Calculated properties

At the DFT (PBE) level, WTaTe4 (space group Pmn21, #31) (remark: doubtful: it includes the strain energy of another functional's geometry) shows a ΔHf of -0.19 eV atom⁻¹.

According to DFT (r2SCAN), the (001) surface of WNbSi4 (space group I41/amd) (16.0 Å film) has a DOS within ~0.2 eV of EF of 0.315 states/eV per atom.